Calculated properties

Ga2AsTe (P-3m1, #164) (carriers: electrons, level: amset-hse06, length: 16, thickness: 5, oxide: 1, gates: 2, supply: 0.7, off: -8) was studied in DEVSIM, from AMSET on HSE06's bands (remark: with a gap too narrow to bar tunnelling), where its on-state current of the n-type transistor equals 1070 μA/μm. Within r2SCAN+rVV10, Na2MgSnS4 (P2/m, #10) is found to have a V/N of 20 Å^3/atom. Within DFT-HSE06, Cs2Cd3Te4 (Pnma, #62) is found to have a theoretical smallest direct gap of 2.48 eV. When Cs2Cd3Te4 (Ibam) is measured, the band gap is 2.45 eV (single crystal, direct, undoped). SbAs9Cl26 (P1, #1) (gap: HSE06, wavelength: 589, thickness: 500) was studied in r2SCAN with independent particles and HSE06's gap, at long wavelengths, where its independent-particle refractive index in the long-wavelength limit equals 1.97 and its long-wavelength birefringence in the independent-particle approximation equals 0.242.